Calculated properties

Compound; Space group; Functional; Absolute value of the nuclear quadrupole coupling constant of bismuth [MHz]; max. NQR freq. (Bi) [MHz]
Y4AlBi; F-43m; r2SCAN; 280; 46.6